Simulation summary

* V_Si near the pseudomorphic Ge/Si(001) interface, Si side of interface 1, 4.8 Å in, site bound to 4 Si: HISS (remark: one site in one model; shallow levels aren't counted) preferred charge state for a Fermi level at the Ge valence-band edge -1 e, stable charge state with the Fermi level at the conduction band minimum of Ge -2 e